[r²SCAN] Au2Ca3Pt7 in R-3m, No. 166: average Bader volume of Ca = 13.0 Å^3, average Bader volume of Pt = 20.9 Å^3, average Bader volume of Au = 20.1 Å^3
[r2SCAN+U] F6Mn2Na4O7P2 in P2/c, No. 13: average Bader volume of Na = 8.6 Å^3, average Bader volume of Mn = 7.7 Å^3, average Bader volume of P = 2.8 Å^3, average Bader volume of O = 15.5 Å^3, average Bader volume of F = 15.2 Å^3
[r²SCAN] NbO6Sr2Ta in Fm-3m, No. 225: average Bader volume of Sr = 16.6 Å^3, average Bader volume of Ta = 9.5 Å^3, average Bader volume of Nb = 10.1 Å^3, average Bader volume of O = 13.1 Å^3
[r²SCAN] B4NiPr in I4/mmm, No. 139: average Bader volume of Pr = 17.0 Å^3, average Bader volume of Ni = 11.6 Å^3, average Bader volume of B = 8.9 Å^3
[r2SCAN+U] Br6KTl2U in R3, No. 146: average Bader volume of K = 22.2 Å^3, average Bader volume of Tl = 34.8 Å^3, average Bader volume of U = 23.1 Å^3, average Bader volume of Br = 43.7 Å^3
[r2SCAN+rVV10] Na3SbSe3 in P213, No. 198: average Bader volume of Na = 9.9 Å^3, average Bader volume of Sb = 27.4 Å^3, average Bader volume of Se = 40.2 Å^3
[r²SCAN] La3Ni3Si2 in Pnma, No. 62: average Bader volume of La = 23.4 Å^3, average Bader volume of Ni = 18.2 Å^3, average Bader volume of Si = 18.7 Å^3
[r²SCAN] CaCuPuSe3 in Cmcm, No. 63: average Bader volume of Ca = 14.7 Å^3, average Bader volume of Cu = 14.5 Å^3, average Bader volume of Pu = 20.8 Å^3, average Bader volume of Se = 31.7 Å^3
[r²SCAN] Sr2Co12P7 in P-6: average Bader volume of Sr = 14.5 Å^3, average Bader volume of Co = 10.7 Å^3, average Bader volume of P = 14.5 Å^3
[r2SCAN+U] Tl2MnCrF6 in I4/mmm: average Bader volume of Tl = 26.0 Å^3, average Bader volume of Mn = 9.6 Å^3, average Bader volume of Cr = 10.3 Å^3, average Bader volume of F = 13.6 Å^3
[r2SCAN+U] MoO7Y3 in C2221, No. 20: average Bader volume of Y = 12.4 Å^3, average Bader volume of Mo = 9.6 Å^3, average Bader volume of O = 13.9 Å^3
[r²SCAN] Al2Ba2Ge2P in C2/m, No. 12: average Bader volume of Ba = 28.4 Å^3, average Bader volume of Al = 9.7 Å^3, average Bader volume of Ge = 39.4 Å^3, average Bader volume of P = 33.1 Å^3
[r²SCAN] CuNi2Sn in Pmmn, No. 59: average Bader volume of Ni = 12.1 Å^3, average Bader volume of Cu = 11.7 Å^3, average Bader volume of Sn = 15.8 Å^3
[r²SCAN] CGeMn2Sc2Si in Cm, No. 8: average Bader volume of Sc = 10.9 Å^3, average Bader volume of Mn = 12.5 Å^3, average Bader volume of Ge = 22.3 Å^3, average Bader volume of Si = 20.7 Å^3, average Bader volume of C = 14.1 Å^3
[r²SCAN] AlFe4Hf3 in P4/mmm, No. 123: average Bader volume of Hf = 14.2 Å^3, average Bader volume of Fe = 17.3 Å^3, average Bader volume of Al = 7.9 Å^3
[r2SCAN+rVV10] AuClCs3H in P21/m, No. 11: average Bader volume of Cs = 40.1 Å^3, average Bader volume of Au = 49.6 Å^3, average Bader volume of H = 20.8 Å^3, average Bader volume of Cl = 39.2 Å^3
[r²SCAN] Ag5TeSe4 in P-1: average Bader volume of Ag = 21.0 Å^3, average Bader volume of Te = 25.1 Å^3, average Bader volume of Se = 26.8 Å^3
[r²SCAN] AlIrRhSc in F-43m, No. 216: average Bader volume of Sc = 8.9 Å^3, average Bader volume of Rh = 19.9 Å^3, average Bader volume of Ir = 24.5 Å^3, average Bader volume of Al = 6.1 Å^3
[r²SCAN] Ba2NiAu6Ge in R-3m: average Bader volume of Ba = 26.9 Å^3, average Bader volume of Ni = 12.8 Å^3, average Bader volume of Au = 26.2 Å^3, average Bader volume of Ge = 14.3 Å^3
[r2SCAN+rVV10] FrTl5I6 in C2/m: average Bader volume of Fr = 44.6 Å^3, average Bader volume of Tl = 34.7 Å^3, average Bader volume of I = 52.4 Å^3
[r²SCAN] GaNb2Ti3 in P-3m1, No. 164: average Bader volume of Ti = 12.3 Å^3, average Bader volume of Nb = 21.9 Å^3, average Bader volume of Ga = 20.9 Å^3
[r2SCAN+rVV10] C14H9N3O3 in P21: average Bader volume of C = 10.1 Å^3, average Bader volume of H = 6.3 Å^3, average Bader volume of O = 15.5 Å^3, average Bader volume of N = 13.2 Å^3
[r²SCAN] As5Ca2Ni6 in I4/mmm, No. 139: average Bader volume of Ca = 13.0 Å^3, average Bader volume of Ni = 12.9 Å^3, average Bader volume of As = 19.8 Å^3
[r²SCAN] GaIrNiSc in I-4m2, No. 119: average Bader volume of Sc = 9.3 Å^3, average Bader volume of Ni = 13.6 Å^3, average Bader volume of Ir = 21.8 Å^3, average Bader volume of Ga = 13.0 Å^3